With DFT (r2SCAN), we obtain for Re3Pd (P6_3/mmc, hexagonal) a λep⟨(ħω)²⟩ with the r²SCAN functional of 100 meV² and a logarithmic average phonon frequency ω_log of 17.7 meV.